Calculations on the (100) surface of Rb2NiBr5 (space group I4mm) (7.4 Å film) with DFT (PBEsol) yield a net moment of 0.12 μB per atom.
Calculations on monoclinic MgCd3S3Se (0 1 0) (space group No. 8) (thickness t = 6.2 Å) with DFT (PBEsol) yield an electron affinity of 3.93 eV.